First-principles data

transition-state theory on HSE06//r²SCAN+rVV10 with r²SCAN+rVV10's prefactor gives a single Rh adatom on bare AlN(10-10) (remark: the same calculation in r2SCAN+rVV10 missed its lab check on barriers) a jump rate per path in the next-easiest direction after the easiest at 25 °C of 2.3e-06 s⁻¹, a jump rate per path in the next-easiest direction after the easiest at 100 °C of 0.0095 s⁻¹, a jump rate per path in the next-easiest direction after the easiest at 250 °C of 130 s⁻¹ and a jump rate per path in the next-easiest direction after the easiest at 400 °C of 25000 s⁻¹.

transition-state theory on r²SCAN+rVV10 predicts that a lone Co ad-atom on Cu(110) (remark: this method missed its lab check on barriers) has a jump rate per path in the next-easiest direction after the easiest at 25 °C of 3.3e-13 s⁻¹, a jump rate per path in the next-easiest direction after the easiest at 100 °C of 3.7e-08 s⁻¹, a jump rate per path in the next-easiest direction after the easiest at 250 °C of 0.021 s⁻¹ and a jump rate per path in the next-easiest direction after the easiest at 400 °C of 32 s⁻¹.